DFT results

Compound; Case; Functional; Remark; Result
H/Si(110) surface, H-covered everywhere but the reaction site; "reaction Si2H6(g) → Si2H5* + H* (dissociative adsorption; Si2H5 goes to the Ge atom and H to the Si atom) at two bonded surface atoms (bare Si and bare Ge), lateral cell area of 1.25 nm²"; HSE06-D3(BJ)//r²SCAN+rVV10 with a ωB97M-V cluster correction; not checked against measurements; "adsorption energy before reaction (negative if bound) -0.54 eV; reaction energy (from the separated reactants to the product) -2.23 eV"
α-cristobalite SiO2(101) with 4.9 single silanols per nm²; "reaction O-Si(nPr)Cl2* + H2O → O-Si(nPr)Cl(OH)* + HCl (co-reactant's ligand exchange; following O-H* + Si(nPr)Cl3 → O-Si(nPr)Cl2* + HCl; the grafted Si is bonded to one O of the surface), 1.63 nm² cell"; r²SCAN+rVV10; not checked against measurements; "adsorption energy before reaction (negative if bound) -0.61 eV; reaction energy (from the separated reactants to the separated products) -0.31 eV; reaction energy (from the separated reactants to the separated products, at the best site found) -0.37 eV; reaction energy (from the separated reactants to the adsorbed products, before desorption) -0.81 eV; desorption energy of the gaseous product 0.50 eV"
H/Si(110) surface, H-covered everywhere but the reaction site; reaction B(CH3)3(g) → B(CH3)2* + CH3* (dissociative adsorption) at two bonded surface atoms (bare Si and bare Si), lateral cell area of 1.25 nm²; RPBE//r²SCAN+rVV10; not checked against measurements; "adsorption energy before reaction (negative if bound) 0.22 eV; reaction energy (from the separated reactants to the product) -0.93 eV"
β-Si3N4(0001) with 6.0 NH2 and 6.0 NH per nm²; etch step (*N)2(*NH)SiCl + HF(g) → (*N)2(*NH)SiF + HCl(g) (HF replacing Cl), 1.50 nm² cell; HSE06-D3(BJ)//r²SCAN+rVV10 with a ωB97M-V cluster correction; not checked against measurements; "adsorption energy before reaction (negative if bound) -0.45 eV; reaction energy (from the separated reactants to the separated products) -0.50 eV; reaction energy (from the separated reactants to the adsorbed products, before desorption) -0.87 eV; desorption energy of the gaseous product 0.37 eV"
hydroxylated α-Al2O3(0001), with 15.3 bridging OH per nm²; reaction O-H* + Ir(acac)3 → O-Ir(acac)2* + Hacac (first ligand exchange), 1.37 nm² cell; HSE06-D3(BJ)//r²SCAN+rVV10; "not checked against measurements; a structure isn't fully relaxed"; "adsorption energy before reaction (negative if bound) -1.20 eV; reaction energy (from the separated reactants to the separated products) 1.69 eV; reaction energy (from the separated reactants to the separated products, at the best site found) 0.48 eV; reaction energy (from the separated reactants to the adsorbed products, before desorption) 0.19 eV"
Cl-covered Ge(110); reaction SiH2(g) + Cl* → SiH2Cl* (insertion in a surface bond) at a surface Ge atom, 1.36 nm² cell; RPBE//r²SCAN+rVV10; "not checked against measurements; a structure isn't fully relaxed; includes the strain of a crowded layer"; "adsorption energy before reaction (negative if bound) -0.07 eV; reaction energy (from the separated reactants to the product) -2.76 eV"
hydroxylated monoclinic HfO2(-111) with 2.3 terminal and 2.3 bridging OH/nm²; reaction O-H* + Mo(NtBu)2(NMe2)2 → O-Mo(NtBu)2(NMe2)* + HNMe2 (first ligand exchange), lateral cell area of 1.31 nm²; HSE06-D3(BJ)//r²SCAN+rVV10; not checked against measurements; "adsorption energy before reaction (negative if bound) -2.23 eV; reaction energy (from the separated reactants to the separated products) -1.38 eV; reaction energy (from the separated reactants to the separated products, at the best site found) -2.80 eV; reaction energy (from the separated reactants to the adsorbed products, before desorption) -2.24 eV; desorption energy of the gaseous product 0.85 eV"
a-Si2N2O (1.7 NH2 nm⁻², 3.4 OH nm⁻², 3.4 NH nm⁻²); etch step (*NH)2(*O)SiF + HF(g) → (*NH)2SiF2 + *OH (HF breaking the Si-O back bond), Si–F = 1.59 Å, Si–O = 1.64 Å and Si–N = 1.69/1.71 Å at the reacting Si before scission of its 1.64 Å bond, 1.18 nm² supercell; RPBE//r²SCAN+rVV10; "not checked against measurements; one patch of a glass that a learned potential made; one site of one small amorphous model; the surface is metastable, as it has a lower form"; "adsorption energy before reaction (negative if bound) -0.14 eV; reaction energy (from the separated reactants to the product, at the best site found) -0.55 eV"